First-principles data

compound & symmetry & theory & calculated band gap [eV] \\
\hline
K2YBiSe2S2 & P2/m & DFT (PBEsol) & 2.01 \\